## ZnCd3SSeTe2 [Cm]
r²SCAN+D3(BJ) results
remark: doubtful: it includes the strain energy of another functional's geometry
energy of mixing from Cd4SSeTe2 and Zn4SSeTe2 in the I-42m structure: 3.547 meV/atom